DFT results

r2SCAN+rVV10 predicts that the reaction O-H* + MoCl5 → O-MoCl4* + HCl at a full inhibitor layer of pinacolborane (bound by HBpin + H* → BC6H12O2* + H2; 2.8 per nm²), less one molecule per cell, on amorphous SiO$_{2}$ with 4.1 OH/nm² (cell footprint 1.45 nm²) (remark: one patch of a glass that a learned potential made; the slab has a lower form) has a H–Cl distance of the forming or breaking bond in the activated complex of 1.43 angstrom, a Mo–O distance of the forming or breaking bond in the activated complex of 1.99 angstrom, an O–H distance of the forming or breaking bond in the activated complex of 1.41 angstrom and a Mo–Cl distance of the forming or breaking bond in the activated complex of 2.71 angstrom.